First-principles data

Calculations on the (010) surface of MoCr [Cmmm, #65] (10.7 Å film) with DFT-PBEsol yield an E_vac − EF of 4.7 eV.

With TASK, we obtain for the (100) surface of CsAg3Se2 [C2/m, #12] (22.8 Å film) an ionization potential (IP) of 3.6 eV.